[LDA] WPd₃Cu₂ in P4/mmm, Ti_W center, 1 in 4: density of states N(E) averaged over approximately E_F ± 0.4 eV = 0.672 states/eV per atom
[r2SCAN] Mo2Ru3Co2 in P3m1, Ni substituting for Co (site 4 of 4), 25% Ni: density of states N(E) averaged over approximately E_F ± 0.4 eV = 0.939 states/eV per atom, spin polarization around the Fermi energy = -19.34 %, net μ_spin per cell = 6.046 μ_B, maximum local spin moment = 2.033 μ_B
[r2SCAN] Pd₃Au₁₂In in P4/mmm, Fe_Pd center (site 1 of 2), 1 in 6: density of states N(E) averaged over approximately E_F ± 0.4 eV = 0.371 states/eV per atom, spin polarization around the Fermi energy = -19.01 %, net μ_spin per cell = 3.276 μ_B, maximum local spin moment = 3.376 μ_B
[r2SCAN] Ti₂Si₃ in Fmmm, vanadium dopant on a Ti site (11-fold site), 1 in 12: density of states N(E) averaged over approximately E_F ± 0.4 eV = 0.377 states/eV per atom
[LDA] Ba5Mg4Au4 in P-1, Ca substituting for Mg, 1 in 8: density of states N(E) averaged over approximately E_F ± 0.4 eV = 0.744 states/eV per atom
[HSE06] NbMo₃S₂Se₆ in P3m1, neutral V_Mo center (site 3 of 3), 36-atom cell: density of states N(E) averaged over approximately E_F ± 0.4 eV = 0.270 states/eV per atom
[r2SCAN] Pd₅Cu₂Sb in Fmmm, Ga_Sb center, 1 in 4: density of states N(E) averaged over approximately E_F ± 0.4 eV = 0.482 states/eV per atom
[PBEsol] Ti₂AgAl₃ in R3̄m, neutral V_Ag center, 24-atom cell: density of states N(E) averaged over approximately E_F ± 0.4 eV = 0.790 states/eV per atom, spin polarization around the Fermi energy = -16.91 %
[HSE06] MgSc₂Au₄Al in R3̄m: density of states N(E) averaged over approximately E_F ± 0.4 eV = 0.373 states/eV per atom
[optB86b-vdW] IrO2 in P42/mnm: density of states N(E) averaged over approximately E_F ± 0.4 eV = 0.473 states/eV per atom
[LAK] Hf₄RhAu in P4/mmm: density of states N(E) averaged over approximately E_F ± 0.4 eV = 0.503 states/eV per atom
[PBEsol] tetragonal SrCuO₂, La_Sr center, 1 in 8: density of states N(E) averaged over approximately E_F ± 0.4 eV = 0.170 states/eV per atom